According to DFT (r2SCAN), CoRu [Pmma] has a largest atomic moment of 1.68 μB, a magnetisation of 0.00 T, a size of the spin polarisation at Fermi level of 0.00 % and a lead of parallel spins over the best other order of -28 meV per magnetic atom.

According to r2SCAN+rVV10, LiEu2Zn [P4/mmm] has a largest atomic moment of 6.94 μB, a magnetisation of 0.00 T, a size of the spin polarisation at Fermi level of 0.00 % and a lead of parallel spins over the best other order of -36 meV per magnetic atom.

According to r2SCAN+U, Ca3FeAlSi3O12 [Ia-3] has a largest atomic moment of 4.05 μB, a magnetisation of 0.00 T and a lead of parallel spins over the best other order of -5 meV per magnetic atom.

According to r2SCAN+U, Ba3CdCr4(PO4)8 [P1] (remark: the magnetic order is undecided) has a largest atomic moment of 1.82 μB, a magnetisation of 0.15 T and a lead of parallel spins over the best other order of 0.0 meV per magnetic atom.

According to r2SCANh, MnSn7O16 [R-3] (remark: the magnetic order is undecided) has a largest atomic moment of 2.71 μB, a magnetisation of 0.14 T and a lead of parallel spins over the best other order of 0.0 meV per magnetic atom.

As measured, GdFeSi (P4/nmm) has a saturation moment per atom of 2.37 μB (PbFCl type). At the DFT (r2SCAN) level, GdFeSi [P4/nmm] shows a largest atomic moment of 7.27 μB, a magnetisation of 1.14 T, a size of the spin polarisation at Fermi level of 0.00 % and a lead of parallel spins over the best other order of -19 meV per magnetic atom.

At the hybrid DFT (HSE06) level, LiNi2O4 [Imma] (remark: the magnetic order is undecided) shows a largest atomic moment of 0.85 μB, a magnetisation of 0.18 T and a lead of parallel spins over the best other order of -1 meV per magnetic atom.

According to DFT (r2SCAN), Sc2MgN [P63/mmc] has a largest atomic moment of 0.19 μB, a magnetisation of 0.00 T, a size of the spin polarisation at Fermi level of 0.00 % and a lead of parallel spins over the best other order of -5 meV per magnetic atom.